First-principles data

compound	space group	system	functional	remark	result
dissociation of surface-bound cyclo[CCHCHCHCH] into cyclo[CCCHCHCH]* and H* on TaSi2(10-12) terminated by Si	-	-	r²SCAN+rVV10//rev-vdW-DF2	not checked against measurements; the surface itself rearranges	surface reaction energy ΔE, each adsorbate in its own cell -0.44 eV
Zr-doped rocksalt AlN with Zr on 6.25% of cation sites and charge-compensating cation vacancies on 2.08%	-	fully relaxed Al44Zr3N48 supercell, one special quasi-random structure	DFT (PBEsol)	not checked against measurements	lattice parameter a 4.095 Å
oxygen vacancy in amorphous In–Ga–Zn–O (In:Ga:Zn = 3:1:2)	-	168-atom supercell, sample 3	HSE06 (relaxed in HSE06)	a learned potential made the glass; not checked against measurements; corrected for the glass's own relaxation	Em (long-range, from the deepest site), q = +2 1.53 eV
amorphous In-Zn oxide (In:Zn = 1:3)	-	Zn atom (neighbours O at 2.00, 2.04, 2.09, 2.11 and 2.37 Å; H at 1.74 Å; nearest metal Zn at 2.78 Å; 1.74 Å from the defect) at interstitial H (charge 0; as H on metal; nearest metals Zn at 1.7 Å, Zn at 1.8 Å, Zn at 2.8 Å, Zn at 2.9 Å and In at 2.9 Å)	DFT (r2SCAN)	a learned potential made the glass; the structure isn't a minimum in HSE06; the isotropic part lacks core polarization; this form is never the stable one in HSE06	⁶⁷Zn Fermi contact coupling constant -43.3 MHz; zinc-67 principal hyperfine parameter A of smallest magnitude -27.6 MHz; ⁶⁷Zn HFC tensor principal value of intermediate magnitude -43.2 MHz; ⁶⁷Zn HFC tensor principal value of greatest magnitude -59.0 MHz
Sc-doped anatase TiO2 (3 Sc substituting for Ti and 1 interstitial Sc per 16 formula units)	-	most stable configuration found, fully relaxed cell, P1 symmetry, ideal anatase axes with a ≤ b	DFT (LDA)	not checked against measurements; includes local shifts around the defects	average Ti polar off-centering along a 0.003 Å; average b-axis polar displacement of titanium atoms 0.009 Å; average c-axis polar displacement of titanium atoms 0.006 Å
amorphous InGaZnO4 of low density (4.75 g/cm³)	-	O atom (bonded to 2 In and 2 Zn; 2.56 Å from the defect) at an O vacancy holding two H (charge 0; as two H on metals; the missing O was bonded to 2 In and 1 Ga; nearest metals Ga at 1.7 Å, In at 2.0 Å, In at 2.4 Å, Ga at 3.3 Å and Zn at 3.8 Å)	LAK on r²SCAN geometries	such values missed their lab check; a learned potential made the glass	¹⁷O quadrupole coupling C_Q (eQV_zz/h) 3.42 MHz
isolated neutral Te–Ir atom pair	-	state: lowest found, energy reference: free atoms	scalar-relativistic LDA	not checked against measurements; lacks spin-orbit coupling, which matters here	V(r = 2 Å) -3.070 eV; V(r = 2.2 Å) -4.789 eV
ALD surface step CH3OH* + F* → CH3O* + HF* on Mo(110) with 10.7 nm⁻² of preadsorbed F	-	in-plane cell area 1.12 nm²	rev-vdW-DF2	not checked against measurements; the layer rearranges into a lower form than its reference; the layer rearranges into a higher form than its reference, and a lower one may exist; an adsorbed state may be short-lived; the layer has a lower arrangement that the search missed	surface reaction energy ΔE, each adsorbate in its own cell -0.08 eV
gas-phase reaction Zr(iBu)(NMe2)3 → ZrH(NMe2)3 + Me2C=CH2	-	-	ωB97M(2)//PBE0-D3(BJ)	not checked against measurements	ΔH‡ (298 K), one step 121.6 kJ/mol
tungsten carbide WC	P-6m2, no. 187	Na_i migration	DFT (r2SCAN)	-	Bader charge on Na in the most stable configuration 0.65 e; magnetic moment of the sodium atom in the minimum-energy configuration 0.0 μB; ground-state relaxation volume 13.6 Å³; nearest sodium-carbon separation in the lowest-energy state 1.90 Å; nearest sodium-tungsten separation in the lowest-energy state 2.32 Å
lead platinum oxide PbPt2O4	P-1, no. 2	r2SCAN-relaxed structure, a < b < c	PBEsol + Boltzmann transport with a constant mean free path	not checked against measurements	transverse Lorentz-force magnetoresistance Δρ/ρ (mean over three axes, B × MFP = 100 T nm) 1.9 %; transverse Lorentz-force magnetoresistance Δρ/ρ (mean over three axes, B × MFP = 1000 T nm) 46 %; longitudinal orbital MR (three-axis average, field × mean free path = 100 T nm) 0.89 %; longitudinal orbital MR (three-axis average, field × mean free path = 1000 T nm) 21 %
peroxo defect of charge +2 arising from hole self-trapping in noncrystalline Ga-Zn oxide (Ga:Zn molar ratio 2:1)	-	on atoms up to a few Å from a valence-band-edge O atom initially bound to Ga at 1.82 Å and to Zn at 1.90 and 1.94 Å	DD-PBE0	a learned potential made the glass; not checked against measurements, and a related check on crystals missed; one site in one model	(2+/0) charge transition level below the CBM 2.84 eV; (2+/0) charge transition level above the VBM 1.78 eV
amorphous InGaO_x (In/Ga = 3/1)	-	Ga atom (bonded to 4 O; 3.47 Å from the defect) at an O vacancy (charge 0; the missing O was bonded to 3 In and 1 Ga; nearest metals Ga at 1.5 Å, In at 1.8 Å, In at 2.4 Å, In at 3.3 Å and Ga at 3.3 Å)	LAK on r²SCAN geometries	such values missed their lab check; a learned potential made the glass	nuclear quadrupole coupling constant C_Q of ⁷¹Ga 20.7 MHz
interstitial H at the Σ5 (310)[001] symmetric tilt grain boundary in θ-CuAl2	-	one segregated atom for every 0.91 nm² of boundary	DFT (PBEsol)	not checked against measurements	solute-induced change in the work of separation per solute atom in the Rice-Wang model, lowest-energy site on either fracture surface (negative = embrittling) -0.73 eV
one H2O molecule on free-standing pristine monolayer InSe	-	activated complex for permeation	r²SCAN+rVV10	bonds of the sheet break open	distance dCM along the surface normal from the sheet's mid-plane to the centre of mass 2.57 Å; angle between the line from the molecule's O to the mean of its H and the normal that points away from the sheet 13 degrees; net Bader charge on the molecule -0.10 e; distance between the closest pair of molecule O and sheet In atoms 2.20 Å; distance between the closest pair of molecule H and sheet Se atoms 1.90 Å; longest O-H bond length in the molecule 1.029 Å
clean (111) surface of copper	-	reaction HfCpCl3 → Hf(C5H5)Cl2* + Cl* (HfCpCl3 = trichloro(cyclopentadienyl)hafnium), 0.88 nm² slab cell, gas phase at 10 Pa	transition-state theory on rev-vdW-DF2//r²SCAN+rVV10	this method missed its lab check on sticking probabilities	Arrhenius activation energy at 250 °C, relative to the adsorbed state 0.09 eV; log10(k/s⁻¹) from the adsorbed state at 250 °C 11.8; log10 kr (reverse reaction, kr in s⁻¹) at 250 °C 10.6; log10 of the forward turnover frequency in s⁻¹ at 250 °C, neglecting the reverse reaction 3.4